DFT results

At the r2SCAN meta-GGA level, Zn3Al2SnO8 [Cm] shows a calculated density of 5.513 g/cm^3, a mean nearest-neighbour distance of 1.922 Å, an a-axis length of 17.16 Å, a unit-cell edge length b of 3.188 Å, a lattice parameter c of 5.505 Å and a β (conventional cell) of 96.29 degrees. At the r2SCAN meta-GGA level, platinum palladium silicide (Pt₃PdSi₄) [Pm] (+1.5% [100] uniaxial strain) shows an average volume per atom of 15 Å³ per atom. At the DFT (PBEsol) level, cobalt difluoride (CoF₂) [P4₂/mnm] (+6.75% [100]/[001] shear strain) shows a net magnetization of 1.0 μB per atom. According to r2SCAN meta-GGA, cubic lead titanium oxide (remark: doubtful) has a conduction-band effective mass of 0.72 m_0. According to PET-OMAD-S+D3(BJ) (machine-learned potential), Pt₂S₇SeSn₂ [P3m1] (remark: doubtful: it relaxed to a cell whose proportions differ from the given one's by over 8%) has a K0 of 65 GPa. At the r2SCAN meta-GGA level, lanthanum yttrium gallium oxide (LaYGa₂O₆) [P-3m1] (remark: doubtful) shows a hole effective mass mh* harmonically averaged over directions of 2.057 m_0. According to HSE06 hybrid DFT, gallium scandium oxide (GaSc₃O₆) [R3] ((0001) biaxial strain, ε∥ = +1%, ε⊥ = 0) has a calculated direct band gap of 6.174 eV. At the PET-OMAD-S (machine-learned potential) level, a 2D form of ClPW (in-plane strain: +2%, biaxial) (remark: without LO-TO splitting) shows a highest Γ-point phonon frequency of 380 cm-1. At the DFT (PBE) level, tantalum vanadium nitride (TaVN₂) [P-6m2] (under biaxial strain of +1.2% in the (10-10) plane) (remark: doubtful) shows a DOS within ~0.2 eV of EF of 0.081 states/eV per atom. At the DFT (PBE) level, cesium niobium aluminum carbide (Cs₃NbAl₂C₃) [P-62m] (+2.25% [1-100]/[11-20] shear strain) shows a mean nearest-neighbour distance of 2.538 Å, a shortest C nearest-neighbour distance of 2.035 Å and a maximum distance from C to its first-shell neighbors of 2.105 Å. According to DFT (PBEsol), palladium ruthenium platinum silicide (Pd₃Ru₂PtSi₃) [Amm2] (under biaxial strain of -1% in the (001) plane) has a DOS within ~0.2 eV of EF of 0.553 states/eV per atom, an E_strained − E_unstrained of 1.829 meV atom⁻¹ and an avg. in-plane stress (+ = tension) of -1.921 GPa. According to GFN1-xTB (tight binding), cobalt nickel silicide (CoNi₂Si₆) [Immm] (+3% [100] uniaxial strain) has an average volume per atom of 15 Å³ per atom.